DFT results

1. Fe1 Ga1 Sn1 Zr6 (space group No. 174), biaxially strained by -2% in the (0001) plane: DFT (PBEsol) theoretical band gap 0.00 eV
2. Al2 Li2 S3 Se1 (space group No. 1), P1 atomic arrangement with 58% mixed pairs: DFT (PBEsol) (remark: doubtful: it relaxed to a cell whose proportions differ from the given one's by over 8%) theoretical band gap 1.97 eV
3. Ba3 Cu1 (space group No. 65): DFT-LDA theoretical band gap 0.00 eV
4. Al2 Ba1 O6 Sn1 (space group No. 123), under an applied pressure of 8 GPa: HSE06 hybrid DFT theoretical band gap 0.74 eV
5. Mn1 Pt2 Se6 (space group No. 12), spin-restricted: r²SCAN+rVV10 theoretical band gap 0.00 eV
6. Co1 H6 Rb3 (space group No. 225), biaxially strained by +1.2% in the (111) plane: HSE06 hybrid DFT theoretical band gap 4.43 eV
7. Sc2AlCo3 (space group R-3m), on the lattice of Sc2FeCo3: AM05 theoretical band gap 0.00 eV
8. AuAg2Bi4 (space group C2/m), on the lattice of AuAg2Sn4: HSE06 hybrid DFT theoretical band gap 0.00 eV